First-principles data

In2Sb2SeTe5 (space group Cm), neutral vacant Te site (Va_Te) (site 3 of 5), supercell size: 30 atoms; SOGGA; DOS within ~0.4 eV of EF: 0.206 states/eV per atom
Al9CoRuMo (space group P1), neutral vacant Al site (Va_Al) (site 4 of 5), supercell size: 36 atoms; DFT-PBEsol; DOS within ~0.4 eV of EF: 0.443 states/eV per atom; spin polarisation in the vicinity of the Fermi level: -20.33 %; net spin magnetic moment per cell: 3.974 μB; max. atomic spin moment ms: 1.009 μB
hexagonal WC (space group P-6m2), Si substituting for C, 12.5% Si; HSE12; DOS within ~0.4 eV of EF: 0.114 states/eV per atom
MnBi2Pd3O8 (space group P-1), Sb incorporated on the Bi sublattice (Sb_Bi), 1 out of 4; TM; DOS within ~0.4 eV of EF: 0.205 states/eV per atom; spin polarisation in the vicinity of the Fermi level: -28.86 %; net spin magnetic moment per cell: 5.62 μB; max. atomic spin moment ms: 2.650 μB
AlIn3Ag4Sr2 (space group P-4m2), neutral Al on the Ag site (Al_Ag) (site 3 of 3), supercell size: 30 atoms; DFT-r2SCAN; DOS within ~0.4 eV of EF: 0.462 states/eV per atom
Zr3Cr2N5 (space group C2/m); DFT-r2SCAN; DOS within ~0.4 eV of EF: 0.350 states/eV per atom; spin polarisation in the vicinity of the Fermi level: 11.98 %; max. atomic spin moment ms: 2.517 μB
CuAg4Mg5 (space group P4/mmm); DFT-PBEsol (remark: doubtful); DOS within ~0.4 eV of EF: 0.269 states/eV per atom
AlAuCa (space group Pnma), neutral vacant Ca site (Va_Ca), supercell size: 24 atoms; BEEF-vdW; DOS within ~0.4 eV of EF: 0.446 states/eV per atom
Y6P5As (space group C2/m); HSE12s; DOS within ~0.4 eV of EF: 0.057 states/eV per atom
Al3Zr2Hf2 (space group Cmmm), neutral Hf on the Al site (Hf_Al) (site 1 of 2), supercell size: 28 atoms; vdW-DF3-opt1; DOS within ~0.4 eV of EF: 0.750 states/eV per atom
BiCa2As (space group P4/mmm), neutral vacant Bi site (Va_Bi), supercell size: 32 atoms; r2SCAN+rVV10; DOS within ~0.4 eV of EF: 0.409 states/eV per atom
Mn4GaAl3 (space group Pmmm), neutral Mn vacancy (next to 8 Al and 4 Mn), 32-atom cell; DFT-r2SCAN; DOS within ~0.4 eV of EF: 0.512 states/eV per atom; spin polarisation in the vicinity of the Fermi level: -33.19 %; net spin magnetic moment per cell: 42.03 μB; max. atomic spin moment ms: 3.303 μB
ZnB2CrO6 (space group R-3, rhombohedral), neutral B-on-Zn antisite defect, periodic cell with 40 atoms; DFT-HSE06; DOS within ~0.4 eV of EF: 0.009 states/eV per atom; net spin magnetic moment per cell: 9 μB; max. atomic spin moment ms: 2.562 μB
Sr2ScZrO6 (space group P21/c); SOGGA; DOS within ~0.4 eV of EF: 0.877 states/eV per atom
NbLaPO (space group P4/nmm), S incorporated on the O sublattice (S_O), 1 out of 8; mBEEF; DOS within ~0.4 eV of EF: 0.354 states/eV per atom
PdTa (space group P4/nmm), Zr incorporated on the Ta sublattice (Zr_Ta), 1 out of 16; DFT-PBEsol; DOS within ~0.4 eV of EF: 0.557 states/eV per atom